Calculated properties

optB88-vdW run on Hg1 Ir1 Mo1 Ni1 [#139] (remark: doubtful: it includes the strain energy of another functional's geometry) finished: mixing enthalpy with respect to P4/mmm HgMoIr2 and P4/mmm HgMoNi2 = -8.327 meV/atom